First-principles data

- ferroelectric NbLiO$_{3}$ (R3c): HSE06@PBE theoretical E$_{gap}$ 5.52 eV; vs lab value: band gap 4.2 eV (trigonal, single crystal)
- CaPtGa (Pnma), (010) surface, 6.6 Å film: r2SCAN+SOC theoretical E$_{gap}$ 0.00 eV
- Pb$_{3}$S$_{2}$Se (P$\bar{3}$m1): hybrid DFT (HSE06) theoretical E$_{gap}$ 0.73 eV
- Hf2ZrC3 (P-3m1), (10-10) surface, 8.5 Å film: DFT (r2SCAN) theoretical E$_{gap}$ 0.00 eV
- PtSn$_{2}$S$_{2}$Se$_{4}$ (Cm): GLLB-SC theoretical E$_{gap}$ 0.53 eV
- Zn$_{3}$MgS$_{3}$Se (Cm), (010) facet, 9.7 Å thick film: HSE06+D3(BJ) theoretical E$_{gap}$ 3.73 eV
- Hf$_{4}$S$_{4}$TeSe$_{3}$ (Cm): rev-vdW-DF2 theoretical E$_{gap}$ 0.27 eV
- CuPt-ordered GaAs$_{0.5}$Sb$_{0.5}$, (11$\bar{2}$0) facet, 8.3 Å thick film: rVV10 theoretical E$_{gap}$ 0.68 eV; vs lab value: bulk GaAs0.5Sb0.5 (alloy, F-43m): band gap 0.81 eV
- SC16 GaAs, (110) facet, 12.2 Å thick film: DFT (PBEsol) theoretical E$_{gap}$ 0.21 eV; vs lab value: GaAs (phase not stated): band gap 1.5 eV (single crystal, (110) face, n-type, tunneling gap at clean surface region, scanning tunneling spectroscopy)
- ScCuSi, (10-10) film, about 11 Å thick (on the ordered crystal's own axes), with Li for the outermost Sc: DFT (PBE) theoretical E$_{gap}$ 0.00 eV
- rhombohedral Bi$_{2}$Se$_{3}$: HSE03 theoretical E$_{gap}$ 0.46 eV; vs lab value: band gap 0.27 eV (tetradymite, 298 K)
- BiSnSbTe$_{4}$ (R$\bar{3}$m), atomically thin sheet, 1L: LAK (remark: doubtful: the k-points may have missed a band edge, or a crossing of bands) theoretical E$_{gap}$ 0.81 eV